hexagonal Mg2ZrCrC2N2 (No. 194), temperature: 300 by r²SCAN → four-phonon (4ph) share of scattering among the phonons responsible for heat transport at 300 K from the Peierls–Boltzmann equation in r2SCAN 5.3 %, mean free path above which phonons carry half of the heat at 300 K (Boltzmann transport, r²SCAN) 22.0 nm